Formula	Space group	Theory	Result
Sc7Ir2Se2	Imm2, #44	r2SCAN	worst-axis ρ_0λ 180 ×10⁻¹⁶ Ω m²
Sc2Cr2O7	C2/m, #12	r²SCAN+U	absolute value of eQV_zz/h at the chromium nucleus 22.9 MHz; max. NQR freq. (Cr) 11.4 MHz